Computed values

[ωB97X-D3(BJ)] gas-phase abstraction MoHCp(CO)3 + Cl → MoCp(CO)3 + HCl: partial atomic charge (Hirshfeld) on Mo in product 1 = 0.32 e, newly formed Cl–H bond distance in product 2 = 1.28 Å, MBO(Cl–H) for the new bond in the second product = 0.99, Hirshfeld partial charge q(Cl) in the second product = -0.13 e